First-principles data

According to GGA-PBEsol, ZrO₂:Ce (Pca2₁, Ce on 6.25% of cation sites) ((111) film, 0% biaxial strain, one Zr₃₀Ce₂O₆₄ SQS) (remark: not checked against measurements) has a direction-averaged clamped-strain static permittivity of 27.9, a film k value (static, out-of-plane, fixed strain) of 28.0, a mean optical dielectric constant of 5.68, a static k value along the long a-axis at fixed strain of 23.7, an ε22^S (static) of 30.1 and an εcc(0) at fixed strain, c being the polar axis of 29.7.

At the r2SCAN meta-GGA level, tetragonal (P42/nmc) Hf0.5Zr0.5O2 with Y on 6.25% of the cation sites and compensating vacancies on 1.56% of the O sites (clamped to the polar phase's (001) plane at +3% biaxial strain, in its own lowest orientation, one quasi-random Hf15Zr15Y2O63 cell) (remark: the same calculation in r2SCAN+rVV10 missed its lab check; the tetragonal cell is distorted, and is tetragonal only on average) shows a direction-averaged clamped-strain static permittivity of 30.9, an ε⊥ at constant strain (4-fold axis in-plane) of 32.4, a minimum principal value of the static relative permittivity tensor at fixed strain of 17.6, a middle eigenvalue of the static dielectric tensor at fixed strain of 30.2 and a largest eigenvalue of the static dielectric tensor at fixed strain of 44.9.

According to HSE06 hybrid DFT, monoclinic (P21/c) ZrO2 with Sc on 6.25% of the cation sites, compensating vacancies on 1.56% of the O sites and uncompensated vacancies on 1.56% of the O sites (stress-free, one quasi-random Zr30Sc2O62 cell) (remark: not checked against measurements) has a direction-averaged clamped-strain static permittivity of 18.9, a mean optical dielectric constant of 4.61, a minimum principal value of the static relative permittivity tensor at fixed strain of 16.4, a middle eigenvalue of the static dielectric tensor at fixed strain of 19.5 and a largest eigenvalue of the static dielectric tensor at fixed strain of 20.9.

At the r2SCAN meta-GGA level, monoclinic (P21/c) HfO2 with Y on 6.25% of the cation sites and compensating vacancies on 1.56% of the O sites (clamped to the polar phase's (001) plane at +2% biaxial strain, in its own lowest orientation, one quasi-random Hf30Y2O63 cell) (remark: not checked against measurements) shows a direction-averaged clamped-strain static permittivity of 17.5, an εzz(0) at fixed strain, z along the film normal, long and twofold axes perpendicular to z of 19.7, a mean optical dielectric constant of 4.47, a minimum principal value of the static relative permittivity tensor at fixed strain of 14.9, a middle eigenvalue of the static dielectric tensor at fixed strain of 17.9 and a largest eigenvalue of the static dielectric tensor at fixed strain of 19.8.

According to DFT-LDA, polar orthorhombic (Pca21) ZrO₂ with Tm on 12.5% of the cation sites and compensating vacancies on 3.12% of the O sites (cell and ions relaxed to zero stress, single Zr₂₈Tm₄O₆₂ SQS cell) (remark: the polar phase is strongly distorted) has a direction-averaged clamped-strain static permittivity of 29.9, a static k value along the long a-axis at fixed strain of 23.9, an ε22^S (static) of 27.3 and an εcc(0) at fixed strain, c being the polar axis of 38.4.

According to r2SCAN meta-GGA, polar orthorhombic (Pca21) ZrO2 with La on 12.5% of the cation sites and compensating vacancies on 3.12% of the O sites ((001) film at +2% biaxial strain, one quasi-random Zr28La4O62 cell) (remark: not checked against measurements; the polar phase is strongly distorted) has a direction-averaged clamped-strain static permittivity of 36.7, a film k value (static, out-of-plane, fixed strain) of 46.3, a mean optical dielectric constant of 4.88, a static k value along the long a-axis at fixed strain of 25.0, an ε22^S (static) of 38.7 and an εcc(0) at fixed strain, c being the polar axis of 46.3.

At the GGA-PBEsol level, polar orthorhombic (Pca21) ZrO₂ with Mg on 3.12% of the cation sites and compensating vacancies on 1.56% of the O sites (cell and ions relaxed to zero stress, single Zr₃₁MgO₆₃ SQS cell) shows a direction-averaged clamped-strain static permittivity of 26.2, a static k value along the long a-axis at fixed strain of 22.3, an ε22^S (static) of 28.2 and an εcc(0) at fixed strain, c being the polar axis of 28.3.

At the DFT-LDA level, the tetragonal polymorph of ZrO₂ (P42/nmc) with 3.12% of its cation sites taken by Sr and 6.25% by Ta (cell and ions relaxed to zero stress, single Zr₂₉Ta₂SrO₆₄ SQS cell) (remark: the same calculation in r2SCAN+rVV10 missed its lab check) shows a direction-averaged clamped-strain static permittivity of 41.7, a minimum principal value of the static relative permittivity tensor at fixed strain of 23.9, a middle eigenvalue of the static dielectric tensor at fixed strain of 47.4 and a largest eigenvalue of the static dielectric tensor at fixed strain of 53.8.

According to GGA-PBEsol, tetragonal (P42/nmc) HfO2 with Gd on 12.5% of the cation sites and compensating vacancies on 3.12% of the O sites (clamped to the polar phase's (001) plane at 0% biaxial strain, in its own lowest orientation, one quasi-random Hf28Gd4O62 cell) (remark: the same calculation in r2SCAN+rVV10 missed its lab check; the tetragonal cell is distorted, and is tetragonal only on average) has a direction-averaged clamped-strain static permittivity of 26.0, an ε⊥ at constant strain (4-fold axis in-plane) of 29.4, a minimum principal value of the static relative permittivity tensor at fixed strain of 19.8, a middle eigenvalue of the static dielectric tensor at fixed strain of 27.7 and a largest eigenvalue of the static dielectric tensor at fixed strain of 30.4.

At the HSE06 hybrid DFT level, tetragonal (P42/nmc) HfO2 with Sr on 6.25% of the cation sites and compensating vacancies on 3.12% of the O sites, with the dopants filling adjacent cation planes in turn, normal to the polar phase's b axis (stress-free, Hf30Sr2O62 cell) (remark: the same calculation in r2SCAN+rVV10 missed its lab check; the tetragonal cell is distorted, and is tetragonal only on average) shows a direction-averaged clamped-strain static permittivity of 29.1, a minimum principal value of the static relative permittivity tensor at fixed strain of 24.1, a middle eigenvalue of the static dielectric tensor at fixed strain of 25.7 and a largest eigenvalue of the static dielectric tensor at fixed strain of 37.6.

At the GGA-PBEsol level, Hf₀.₅Zr₀.₅O₂, polar orthorhombic phase (Pca21) ((011) film, -3% biaxial strain, one Hf₁₆Zr₁₆O₆₄ SQS) (remark: not checked against measurements) shows a direction-averaged clamped-strain static permittivity of 23.3, a film k value (static, out-of-plane, fixed strain) of 25.1, a mean optical dielectric constant of 5.35, a static k value along the long a-axis at fixed strain of 19.5, an ε22^S (static) of 25.7 and an εcc(0) at fixed strain, c being the polar axis of 24.8.

At the GGA-PBEsol level, a TiO₂/SiO₂ superlattice (rutile phase, (001) stacking) (cation planes per layer: 5/1, stress-free, SG C2/m, axes: ideal rutile with a ≤ b, single domain, const. strain, T = 0 K) (remark: the same calculation in r2SCAN+rVV10 missed its lab check; undoped rutile TiO2 comes out much too soft) shows a directionally averaged static relative permittivity εr of 103, a total (electronic + ionic) out-of-plane dielectric constant of 144, an εs along a of 82.1, a static dielectric constant along b of 82.1 and a static dielectric constant along c of 144.

According to r2SCAN meta-GGA, tellurium-doped tetragonal-phase Hf₀.₅Zr₀.₅O₂ (P42/nmc), doping level 12.5% of cation sites (cell and ions relaxed to zero stress, single Hf₁₄Zr₁₄Te₄O₆₄ SQS cell) (remark: the same calculation in r2SCAN+rVV10 missed its lab check; the tetragonal cell is distorted, and is tetragonal only on average; the cell is held, and may deform if free; functionals disagree widely) has a direction-averaged clamped-strain static permittivity of 31.5, a minimum principal value of the static relative permittivity tensor at fixed strain of 25.0, a middle eigenvalue of the static dielectric tensor at fixed strain of 31.3 and a largest eigenvalue of the static dielectric tensor at fixed strain of 38.2.

According to GGA-PBEsol, germanium-alloyed rutile TiO₂ containing 1 Ge in place of Ti per 8 formula units ((001) film at +2% biaxial strain, space group P1, the ideal rutile cell's axes a ≤ b, single domain at 0 K and fixed strain) (remark: the same calculation in r2SCAN+rVV10 missed its lab check; functionals disagree on whether it's polar; the cell is polar, so this may be a frozen ferroelectric's response; undoped rutile TiO2 comes out much too soft) has a directionally averaged static relative permittivity εr of 326, a through-thickness static relative permittivity of 229, an εs along a of 363, a static dielectric constant along b of 386 and a static dielectric constant along c of 229.

At the r2SCAN meta-GGA level, cation-codoped polar orthorhombic ZrO₂ containing Y (12.5% of cation sites) and Nb (12.5% of cation sites) (cell and ions relaxed to zero stress, single Zr₂₄Y₄Nb₄O₆₄ SQS cell) shows a direction-averaged clamped-strain static permittivity of 29.1, a static k value along the long a-axis at fixed strain of 23.1, an ε22^S (static) of 31.2 and an εcc(0) at fixed strain, c being the polar axis of 33.0.

According to r²SCAN+rVV10 with PBEsol's Born charges and ε∞, r-TiO₂ (rutile phase) ((101) film strained 25% of the way to the lattice of MoO2, space group P1, the ideal rutile cell's axes, single domain at 0 K and fixed strain) (remark: this method missed its lab check; its symmetry isn't settled; undoped rutile TiO2 comes out much too soft) has a directionally averaged static relative permittivity εr of 336, a through-thickness static relative permittivity of 346, an εs along a of 238, a static dielectric constant along b of 277 and a static dielectric constant along c of 493.